DFT results

Crystal	Case	Method	Remark	Solution energy with NH3 consumed and H2O released [eV per N]	Vacuum-level offset of the doped film minus that of the undoped film (dopant-side face relative to the opposite face) [eV]
unsupported 6-cation-layer HfO2 (001) slab cleaved from the monoclinic P21/c phase	2×1 cell, bare, doped with 2 N for O and 1 O vacancy per 53 Å² cell, dopants in the second cation layer	r2SCAN on r2SCAN+rVV10 geometries	not checked against measurements	3.355	-0.19